Calculated properties

* triclinic HgCd3S4 in P1, #1, neutral point defect V_Cd (site 4 of 6), 32-atom cell, from the pure elements: HSE (remark: doubtful: it includes the strain energy of another functional's geometry) defect formation energy 5.2 eV
* monoclinic Ta2Nb3Ti2C7 in Cm, #8, neutral point defect Ta_Ti (site 2 of 2), 42-atom cell, from the pure elements: GGA-PBEsol defect formation energy 0.6 eV
* tetragonal In3Zr in I4/mmm, #139, neutral point defect V_Zr, 36-atom cell, In-rich: SevenNet-l3i5 (machine-learned potential) defect formation energy 0.4 eV
* trigonal Zn2Rh3Zr in P-3m1, #164, neutral point defect Rh_Zn (site 3 of 3), 36-atom cell, from the pure elements: GGA-PBEsol defect formation energy 1.7 eV
* trigonal PbLiRbCl6 in P312, #149, neutral point defect Cl_i, 27-atom cell, from the pure elements: GGA-PBEsol defect formation energy 0.5 eV
* Sc4CoPd2Zn in R-3m, neutral Sc vacancy (next to 3 Co, 4 Pd, 6 Sc and 1 Zn), 32-atom cell, from the pure elements: r2SCAN+rVV10 defect formation energy 1.6 eV
* tetragonal PtMoHf2 in P4/mmm, #123, neutral point defect V_Pt, 32-atom cell, from the pure elements: vdW-DF2 (remark: doubtful: it includes the strain energy of another functional's geometry) defect formation energy 2.4 eV
* MgWPd6 in P4/mmm, neutral Pd-on-W antisite, 32-atom cell, from the pure elements: PET-OMAD-S (machine-learned potential) defect formation energy 0.2 eV
* orthorhombic SnAg6Au5 in Immm, #71, neutral point defect Au_Ag (next to 4 Ag, 6 Au and 2 Sn), 36-atom cell, from the pure elements: LDA (remark: doubtful: it includes the strain energy of another functional's geometry) defect formation energy 0.0 eV
* zirconium tritelluride, neutral point defect Zr_Te (next to 4 Zr) in a sheet, 32-atom cell, Te-rich: r2SCAN+SOC (remark: doubtful: it includes the strain energy of another functional's geometry) defect formation energy 5.0 eV
* monoclinic SiSn in C2, #5, neutral point defect V_Sn (site 3 of 3), 30-atom cell, Sn-rich: PET-OMAD-S (machine-learned potential) defect formation energy 1.6 eV
* monoclinic V4Ta3HfC8 in Pm, #6, neutral point defect Vac_C (site 7 of 8), 32-atom cell, from the pure elements: HSE (remark: doubtful: it includes the strain energy of another functional's geometry) defect formation energy 0.1 eV